rock-salt YSb (#225), (001) surface plane, thickness t = 9.2 Å
functional: r2SCAN+rVV10
specific surface energy: 0.7 J m⁻²

Pt<sub>6</sub>Ba<sub>2</sub>GeAs (#166), (11-20) surface plane, thickness t = 13.4 Å
functional: PET-MAD-S 1.6 (machine-learned potential)
specific surface energy: 1.0 J m⁻²

LaCa (#129), (110) surface plane, thickness t = 10.5 Å
functional: MS-B86bl
remark: doubtful: it includes the strain energy of another functional's geometry
specific surface energy: 0.6 J m⁻²

In<sub>2</sub>MgSe<sub>4</sub> (#121), (101) surface plane, thickness t = 15.5 Å
functional: DFT (PBEsol)
specific surface energy: 0.5 J m⁻²

AgFrF<sub>5</sub> (#12), (100) surface plane, thickness t = 8.9 Å
functional: HISS
remark: doubtful: it includes the strain energy of another functional's geometry
specific surface energy: 0.1 J m⁻²

LaCsTe<sub>2</sub> (#160), (11-20) surface plane, thickness t = 4.7 Å
functional: SevenNet-0 (machine-learned potential)
specific surface energy: 0.3 J m⁻²

Zn<sub>2</sub>Ag<sub>2</sub>Ca (#139), (100) surface plane, thickness t = 6.3 Å
functional: DFT (PBEsol)
specific surface energy: 0.9 J m⁻²

WCoNi2 (I4/mmm), (100) surface, 5.2 Å film
functional: vdW-DF2
remark: doubtful: it includes the strain energy of another functional's geometry
specific surface energy: 2.5 J m⁻²

Ni<sub>8</sub>Co<sub>3</sub>Fe (#162), (10-10) surface plane, thickness t = 11.0 Å
functional: hybrid DFT (HSE06)
remark: doubtful: it includes the strain energy of another functional's geometry
specific surface energy: 1.6 J m⁻²

Al<sub>4</sub>Cu<sub>3</sub>Ag<sub>2</sub>Ti (#8), (010) surface plane, thickness t = 6.2 Å
functional: PET-OMat-S (machine-learned potential)
specific surface energy: 1.1 J m⁻²

AlGaPt<sub>2</sub>Sr (#119), (100) surface plane, thickness t = 4.2 Å
functional: DFT (r2SCAN)
specific surface energy: 1.1 J m⁻²

ordered CdS<sub>0.6</sub>Se<sub>0.4</sub> (#71), (100) surface plane, thickness t = 5.8 Å
functional: PET-MAD-S 1.6 (machine-learned potential)
specific surface energy: 0.8 J m⁻²

Cu<sub>2</sub>SrSe<sub>2</sub> (#164), (11-20) surface plane, thickness t = 4.1 Å
functional: PET-OMat-S+D3(BJ) (machine-learned potential)
specific surface energy: 0.6 J m⁻²

Ni<sub>4</sub>Pd<sub>3</sub> (#160), (11-20) surface plane, thickness t = 3.9 Å
functional: DFT (PBEsol)
specific surface energy: 2.2 J m⁻²

Mg2Sc2Cu (I4/mmm), (110) surface, 9.2 Å film
functional: DFT (PBEsol)
specific surface energy: 1.1 J m⁻²

CuScSSe (#12), (110) surface plane, thickness t = 10.7 Å
functional: hybrid DFT (HSE06)
specific surface energy: 0.6 J m⁻²

Zn<sub>2</sub>HgS<sub>2</sub>Se (#156), (11-20) surface plane, thickness t = 6.0 Å
functional: DFT (PBEsol)
specific surface energy: 0.4 J m⁻²

AgSbS2 (P2/c), (001) surface, 10.8 Å film
functional: DFT (PBEsol)
specific surface energy: 0.3 J m⁻²

CdSrBaAs<sub>2</sub> (#36), (100) surface plane, thickness t = 9.0 Å
functional: PET-OMat-S (machine-learned potential)
specific surface energy: 0.7 J m⁻²

Ni<sub>7</sub>PdFe<sub>4</sub> (#2), (001) surface plane, thickness t = 6.1 Å
functional: DFT (PBEsol)
specific surface energy: 2.5 J m⁻²

NbAgRb<sub>2</sub>S<sub>4</sub> (#70), (100) surface plane, thickness t = 5.8 Å
functional: r2SCAN+SOC
remark: doubtful: it includes the strain energy of another functional's geometry
specific surface energy: 1.0 J m⁻²

Zn<sub>6</sub>Y<sub>2</sub>Ge<sub>3</sub> (#189), (10-10) surface plane, thickness t = 12.9 Å
functional: vdW-DF-cx
remark: doubtful: it includes the strain energy of another functional's geometry
specific surface energy: 1.4 J m⁻²

RuGeSi (#129), (001) surface plane, thickness t = 21.5 Å
functional: DFT-LDA
remark: doubtful: it includes the strain energy of another functional's geometry
specific surface energy: 1.3 J m⁻²

Sn<sub>3</sub>In<sub>3</sub>Au<sub>3</sub>Pd (#156), (11-20) surface plane, thickness t = 6.7 Å
functional: PET-OMat-S (machine-learned potential)
specific surface energy: 0.5 J m⁻²

GaMnInF<sub>6</sub> (#149), (11-20) surface plane, thickness t = 5.4 Å
functional: r2SCAN+rVV10
remark: doubtful: it includes the strain energy of another functional's geometry
specific surface energy: 0.3 J m⁻²

Al<sub>3</sub>V<sub>5</sub> (#139), (100) surface plane, thickness t = 9.1 Å
functional: DFT (PBEsol)
specific surface energy: 2.2 J m⁻²

CsUAuSe3 (Cmcm), (110) surface, 12.0 Å film
functional: DFT (r2SCAN)
remark: doubtful: it includes the strain energy of another functional's geometry
specific surface energy: 0.4 J m⁻²

Zn<sub>2</sub>CdSe<sub>3</sub> (#9), (010) surface plane, thickness t = 6.1 Å
functional: MACE-MPA-0+D3(BJ) (machine-learned potential)
specific surface energy: 0.5 J m⁻²

Cu<sub>7</sub>Ag (#123), (110) surface plane, thickness t = 7.4 Å
functional: hybrid DFT (HSE06)
remark: doubtful: it includes the strain energy of another functional's geometry
specific surface energy: 1.3 J m⁻²

In<sub>4</sub>IrCa (#51), (001) surface plane, thickness t = 14.9 Å
functional: PET-MAD-S 1.6 (machine-learned potential)
specific surface energy: 0.9 J m⁻²

Ni5Al (P-62m), (10-10) surface, 7.4 Å film
functional: MACE-MPA-0 (machine-learned potential)
specific surface energy: 2.9 J m⁻²

FeNaO<sub>6</sub>I (#149), (11-20) surface plane, thickness t = 7.5 Å
functional: PBEsol+U
remark: doubtful: it includes the strain energy of another functional's geometry
specific surface energy: 0.8 J m⁻²